First-principles data

crystal  space group  system  method  remark  E_surf [J/m2]
(10-11) Cr2InCl6 surface  P-31m  12.7 Å thick film  PET-OMat-S (machine-learned potential)  -  0.05
(100) ZrCoSi3 surface  Cmmm  7.6 Å thick film  LDA  doubtful: it includes the strain energy of another functional's geometry  2.17
(11-20) RbNiInCl6 surface  P312  6.3 Å thick film  r²SCAN  -  0.20
(100) Ca3Zn surface  Pnma  7.9 Å thick film  LDA  doubtful: it includes the strain energy of another functional's geometry  0.74
(100) AcHO2 surface  P21/m  17.3 Å thick film  LDA  doubtful: it includes the strain energy of another functional's geometry  0.63
Cu5In  P-62m  (10-10) surface, 4.0 Å film  LDA  doubtful: it includes the strain energy of another functional's geometry  2.20
(11-20) InSbSe2 surface  R-3m  14.6 Å thick film  r²SCAN+rVV10+SOC  doubtful: it includes the strain energy of another functional's geometry  0.47
(100) MoCoNi2Si5 surface  I-4m2  3.8 Å thick film  r²SCAN  -  1.75
(110) HfPtNiIn surface  F-43m  11.3 Å thick film  LDA  doubtful: it includes the strain energy of another functional's geometry  1.69
(110) Sc5Ru4Rh surface  P4/mmm  4.5 Å thick film  HSE06  doubtful: it includes the strain energy of another functional's geometry  2.02
(110) MgScZnIn surface  F-43m  12.0 Å thick film  LDA  doubtful: it includes the strain energy of another functional's geometry  1.21
(100) LaRhPdGa2 surface  P4/nmm  6.5 Å thick film  r²SCAN  -  1.29
RuOsTe4  P2/m  (110) surface, 12.8 Å film  LDA  doubtful: it includes the strain energy of another functional's geometry  1.08
Ca2Pt2Sn  Immm  (100) surface, 4.4 Å film  PET-MAD-S 1.6 (machine-learned potential)  -  0.91
TiCoGa2  Cmcm  (001) surface, 6.2 Å film  LDA  doubtful: it includes the strain energy of another functional's geometry  2.27
(010) Ga5PAs3Sb surface  Imm2  6.1 Å thick film  SevenNet-0 (machine-learned potential)  -  0.51